First-principles data

When Cu2In2SSe3 (C2) is calculated with PET-MAD-S 1.6 (machine-learned potential), the bulk modulus is 60 GPa.
We ran r2SCAN+SOC on SnGe4CSi14 (P1) (remark: doubtful: it includes the strain energy of another functional's geometry) and found that its mixing energy relative to Ge2CSi7 and SnGe2Si7 in the P1 structure is 6.217 meV atom⁻¹.
When CdCuSe2 (11-20) (R3m) (6.0 Å thick film) is calculated with DFT (PBEsol), the average DOS within approximately ±0.2 eV of the Fermi level is 0.925 states/eV per atom.
We ran HSE06@PBE on rhombohedral BiAlO3 (11-20) (R3c) (10.8 Å thick film) and found that its calculated band gap is 3.60 eV.
We ran DFT (PBEsol) on gallium phosphate (100) (I-4) (7.4 Å thick film) and found that its average nearest-neighbour interatomic distance is 1.590 Å, its extent of the slab's atomic coordinates along the surface normal is 6.734 Å and its smallest interatomic separation is 1.461 Å.
When manganese sulfide (001) (Fm-3m) (12.4 Å thick film) is calculated with DFT-LDA (remark: not the ground state), the average DOS within approximately ±0.2 eV of the Fermi level is 0.683 states/eV per atom, the near-EF spin polarization is -34.23 % and the highest spin moment of any atom is 3.747 Bohr magnetons.
We ran PET-OMat-S (machine-learned potential) on Ca3Zn6As3BiP2 (P31m) and found that its ΔEf is -0.58 eV/atom.
When Ge substituting for Al (next to 6 Al and 6 Ta) in Ta3Al5 (P4/mmm) (1 in 20) is calculated with DFT (PBE), the substitutional energy is 0.72 eV.